Computed values

When Si on the Ga site next to Fe on the Ga site (SiGa–FeGa) in gallium mononitride (charge +1, spin 5/2, about C1 symmetry, nucleus: Ga with 4 N at 1.95 Å, 3.2 Å from the atom with the most spin) is calculated with r2SCAN on HSE06 geometries (remark: the isotropic part lacks core polarization; in a test radical the isotropic part was over 25% off the all-electron value), the isotropic ⁶⁹Ga hyperfine coupling a is 7.71 MHz and the axial ⁶⁹Ga hyperfine coupling b (A∥ = a + 2b) is 1.11 MHz.